r2SCAN with semicore states predicts that a Zn atom (bonded to 4 O at 1.89 to 2.06 Å) (the higher in coupling of 2 such) in a-InGaZnO$_4$ model prepared by cooling at 3 K/ps (defect-free, melt-quenched sample 4) (remark: such values missed their lab check; a learned potential made the glass) has a ⁶⁷Zn quadrupole coupling constant (C_Q) of -23.0 MHz.